First-principles data

With r²SCAN on HSE06 geometries, we obtain for the Ti-Zn pair (Ti$_{\mathrm{In}}$–Zn$_{\mathrm{In}}$) in cubic diindium trioxide (charge +1, spin 1/2, on the In site with 6 O at a mean 2.19 Å and the In site with 6 O at a mean 2.19 Å, about C1 symmetry, nucleus: In with 6 O at 2.12 to 2.29 Å, 4.79 Å from the atom with the most spin) (remark: a lower, rearranged state exists) a C$_{Q}$(¹¹⁵In) of -113 MHz and a N↑ − N↓ in the atom's Voronoi cell of 0.001 electrons.